Simulation summary

formula; space group; system; theory; remark; Te 3d core-level shift relative to the perfect crystal [eV]
zinc-blende CdTe; F-43m; vacancy of Te, charge +2, atom: Te with 4 Cd at 2.76 to 2.88 Å, 4.7 Å from the defect; HSE06 ΔSCF on r²SCAN geometries; such values missed their lab check, which had only other elements; 0.60